GGA-PBEsol gives Ir4Mn in C2/m, no. 12 (pressure: 4 GPa) a lattice constant a of 4.644 Å, a lattice constant b of 2.679 Å, a lattice constant c of 10.92 Å, a density of 20.35 g/cm³, a mean distance to the nearest neighbour of 2.610 Å and a shortest distance from Mn to its first shell of neighbours of 2.563 Å. GGA-PBEsol predicts that CrTi2HfN4 in R3m (at 6 GPa) has a lattice constant a of 3.024 Å, a lattice constant c of 28.53 Å, a density of 8.428 g/cm³, a mean distance to the nearest neighbour of 2.095 Å, a shortest distance from Ti to its first shell of neighbours of 2.099 Å and a longest distance from Ti to its first shell of neighbours of 2.122 Å. r2SCAN meta-GGA gives pyrite-type CoPS a lattice constant a of 5.401 Å, a density of 5.142 g/cm³ and a mean distance to the nearest neighbour of 2.178 Å. In the lab, CoPS (pyrite-type derivative) shows a density of 5.08 g/cm³ (298 K, tetragonal, X-ray density). r2SCAN meta-GGA predicts that Ga2SbAs in Cm has a lattice constant a of 7.211 Å, a lattice constant b of 4.162 Å, a lattice constant c of 6.877 Å, a density of 5.409 g/cm³ and a mean distance to the nearest neighbour of 2.513 Å. r2SCAN meta-GGA gives Mg2RhCuO6 in R3 (+1% uniaxial strain along [11-20]) a lattice constant a of 5.056 Å, a lattice constant c of 13.40 Å, a density of 5.189 g/cm³, a mean distance to the nearest neighbour of 1.950 Å, a shortest distance from Rh to its first shell of neighbours of 1.927 Å and a longest distance from Rh to its first shell of neighbours of 2.014 Å. r2SCAN meta-GGA predicts that Ca2Al3Ga5 in Amm2, no. 38 has a lattice constant a of 6.172 Å, a lattice constant b of 6.170 Å, a lattice constant c of 10.73 Å, a density of 4.142 g/cm³, a mean distance to the nearest neighbour of 2.705 Å and a shortest distance from Ga to its first shell of neighbours of 2.480 Å. r2SCAN+rVV10 gives GaAl5N5Sb in P3m1 (+1.5% biaxial strain in the (0001) plane) a lattice constant a of 3.147 Å, a lattice constant c of 18.73 Å, a density of 4.099 g/cm³, a mean distance to the nearest neighbour of 1.984 Å, a shortest distance from Sb to its first shell of neighbours of 2.768 Å and a longest distance from Sb to its first shell of neighbours of 3.147 Å. r2SCAN meta-GGA predicts that Ga4NAs3 in Cm has a lattice constant a of 12.59 Å, a lattice constant b of 3.819 Å, a lattice constant c of 6.608 Å, a density of 5.507 g/cm³, a mean distance to the nearest neighbour of 2.208 Å and a β of the conventional cell of 100.6 °.